| Formula | Case | Method | Remark | Result |
|---|---|---|---|---|
| gas-phase reaction As(nPr)Cl2 → AsCl2 + nPr | - | a collision-limit estimate on PBE0-D3(BJ) | not checked against measurements | upper-bound log10 k(p→∞) at 200 °C, with k in s⁻¹ -7.3; upper-bound log10 k(p→∞) at 300 °C, with k in s⁻¹ -2.5; upper-bound log10 k(p→∞) at 400 °C, with k in s⁻¹ 0.8 |
| bare (001) surface of the monoclinic polymorph of HfO<sub>2</sub> | ordered monolayer of the carboxylic acid C19H38O2 (R-COOH → RCOO* + H*, R = octadecyl, H* on a surface anion), 2.53 molecules per nm², 2 per cell | rev-vdW-DF2 | this kind of calculation missed its lab check; includes a rearrangement of the surface | d<sub>SAM</sub> (top uncoated-surface atom to top adsorbate atom, excl. H) 12.0 Å |
| non-crystalline InGaZnO<sub>4</sub> | Zn atom (bonded to 4 O; 3.15 Å from the defect) at interstitial H (charge -1; as H on metal; nearest metals Zn at 1.7 Å, Zn at 1.8 Å, Ga at 3.0 Å, Ga at 3.0 Å and Zn at 3.2 Å) | LAK on r²SCAN geometries | such values missed their lab check; a learned potential made the glass; usually not the lowest form at this charge | ⁶⁷Zn NMR quadrupolar coupling parameter C_Q 16.0 MHz |
| anatase-type TiO<sub>2</sub> with Sn occupying 7 of the Ti sites in 8 formula units | one quasi-random cell, stress-free, space group P-42m, the ideal anatase cell's axes a ≤ b | DFT-PBEsol | not checked against measurements | lattice constant a 3.971 Å; unit-cell dimension b 3.971 Å; length of lattice vector c 10.252 Å; V<sub>cell</sub>/Z 40.41 Å^3 |
| gas-phase dissociation InMe2Et⁻ → InMeEt + CH3⁻ | - | ωB97M-V//ωB97X-D3(BJ) | not checked against measurements | dissociation energy D_0 2.90 eV |
| amorphous InGaZnO_x (In/Ga/Zn molar ratio 3/1/2) | O atom (bonded to 3 In and 1 Zn at 2.12 to 2.29 Å), defect-free, quenched sample 6 | HSE06 on r²SCAN geometries | such values missed their lab check; a learned potential made the glass | ¹⁷O quadrupole coupling constant (C_Q) 4.17 MHz |
| wurtzite Al0.75Sc0.25N with Be on 2.08% of the cation sites and O on 2.08% of the anion sites | stress-free, one quasi-random Al35Sc12BeN47O cell | DFT-HSE06 | the same calculation in r2SCAN+rVV10 missed its lab check | high-frequency dielectric constant perpendicular to the c axis 4.55; electronic contribution-only relative permittivity ε<sub>∞</sub>,33, 3 ∥ c 4.77 |
| methylated amorphous SiO2 (a model of SiOCH), with 2.8 Si-CH3 and 1.4 OH per nm² | reaction O-[C3H9Si]* + Hf(NMe2)4 → O-Hf(NMe2)3* + [C3H9Si]NMe2 (Hf(NMe2)4 = tetrakis(dimethylamido)hafnium) at a full inhibitor layer of (dimethylamino)trimethylsilane (bound by SiMe3(NMe2) + H* → SiC3H9* + C2H7N; 0.7 per nm²), 1.45 nm² cell, gas at 10 Pa | transition-state theory on HSE06-D3(BJ)//r²SCAN+rVV10 | not checked against measurements; an unconfirmed saddle; one patch of a glass that a learned potential made; the slab may have a lower form; with estimated vibrations | log10 of the surface reaction rate constant relative to the adsorbed state, k in s⁻¹, T = 250 °C -6.0 |